First-principles data

Q: What does r2SCAN+rVV10 give for the reaction O-H* + Hf(NMe2)4 → O-Hf(NMe2)3* + HNMe2 (Hf(NMe2)4 = tetrakis(dimethylamido)hafnium) at a full inhibitor layer of (dimethylamino)trimethylsilane (bound by SiMe3(NMe2) + H* → SiC3H9* + C2H7N; 2.5 per nm²) on a-HfO₂ (6.7 OH/nm²) (A = 1.19 nm² per cell) (remark: one patch of a glass that a learned potential made)?
A: The H–N distance between the reacting atoms in the transition state is 1.50 angstrom, the Hf–O distance between the reacting atoms in the transition state is 2.24 angstrom, the O–H distance between the reacting atoms in the transition state is 1.10 angstrom and the Hf–N distance between the reacting atoms in the transition state is 2.23 angstrom.

Q: What does r2SCAN+rVV10 give for the reaction O-H* + Ta(NMe2)5 → O-Ta(NMe2)4* + HNMe2 (Ta(NMe2)5 = pentakis(dimethylamido)tantalum) at a full inhibitor layer of (dimethylamino)trimethylsilane (bound by SiMe3(NMe2) + H* → SiC3H9* + C2H7N; 2.8 per nm²), less one molecule per cell, on a-SiO₂ (4.1 OH/nm²) (A = 1.45 nm² per cell) (remark: one patch of a glass that a learned potential made; the slab has a lower form)?
A: The H–N distance between the reacting atoms in the transition state is 1.08 angstrom, the Ta–O distance between the reacting atoms in the transition state is 3.12 angstrom, the O–H distance between the reacting atoms in the transition state is 1.50 angstrom and the Ta–N distance between the reacting atoms in the transition state is 2.38 angstrom.

Task: estimate the r2SCAN+rVV10 result for the reaction [C4H10N]H* + HfCp(NMe2)3 → [C4H10N]Hf(C5H5)(NMe2)2* + HNMe2 (HfCp(NMe2)3 = (cyclopentadienyl)tris(dimethylamido)hafnium) at a full inhibitor layer of butylamine (bound by BuNH2 → C4H11N*; 1.7 per nm²), less one molecule per cell, on non-crystalline Si₃N₄ with 4.3 surface NH₂ and 4.3 surface NH per square nanometer (A = 1.16 nm² per cell) (remark: one patch of a glass that a learned potential made; the slab has a lower form).
Answer: shorter forming-or-breaking H-N distance at the TS 1.29 angstrom, larger reactive H-N separation at the transition state 1.33 angstrom, shorter forming-or-breaking Hf-N distance at the TS 2.21 angstrom and larger reactive Hf-N separation at the transition state 3.74 angstrom